LaScCu4 (P6/mmm, hexagonal), neutral interstitial H atom, 24 atoms per supercell, pure elements as reference by PBEsol -> energy of formation -0.4 eV
Ti3SiO8 (P2/m), neutral O vacancy (site 2 of 4), 48-atom cell, from the pure elements by PBEsol (remark: doubtful) -> energy of formation 4.8 eV
Pb5Sn2Se7 (Immm, orthorhombic), neutral Se-site vacancy (site 4 of 4), 28 atoms per supercell, pure elements as reference by vdW-DF3-opt1 (remark: doubtful: it includes the strain energy of another functional's geometry) -> energy of formation 2.4 eV
LiFeO3 (R-3, rhombohedral), neutral Li-site vacancy, 40 atoms per supercell, pure elements as reference by HSE06 (remark: doubtful: it includes the strain energy of another functional's geometry) -> energy of formation 6.1 eV